Simulation summary

LAK predicts that orthorhombic B3 Co1 Mo3 (Cmcm) (r2SCAN structure, axes a < b < c) has a mean Fermi velocity v$_F$ of 3.21 ×10⁵ m/s.
r2SCAN meta-GGA gives LiB (P63/mmc) (r2SCAN structure) (remark: the lattice has imaginary phonons at 295 K in one or more functionals) a mean Fermi velocity v$_F$ of 8.57 ×10⁵ m/s.
DFT (PBEsol) predicts that Ti$_5$Al$_2$C$_3$ MAX phase (r2SCAN structure) has a mean Fermi velocity v$_F$ of 4.36 ×10⁵ m/s.
r²SCAN with spin–orbit coupling predicts that hexagonal Ca1 Ga1 Sn1 (P6$_3$/mmc) (r2SCAN structure) has a mean Fermi velocity v$_F$ of 5.66 ×10⁵ m/s.
DFT (PBEsol) predicts that monoclinic Al4 Mo1 (Cm) (r2SCAN structure, axes c < a < b) has a mean Fermi velocity v$_F$ of 2.76 ×10⁵ m/s.
r²SCAN with spin–orbit coupling predicts that hexagonal Hg2 Na1 (P6/mmm) (r2SCAN structure) (remark: the lattice has imaginary phonons at 295 K in one or more functionals) has a mean Fermi velocity v$_F$ of 10.7 ×10⁵ m/s.
r2SCAN meta-GGA predicts that orthorhombic Ca1 In1 Pt1 (Pnma) (r2SCAN structure, axes b < a < c) has a mean Fermi velocity v$_F$ of 6.59 ×10⁵ m/s.
LAK gives hexagonal La1 Rh1 Sn1 (P$\bar{6}$2m) (r2SCAN structure) a mean Fermi velocity v$_F$ of 3.17 ×10⁵ m/s.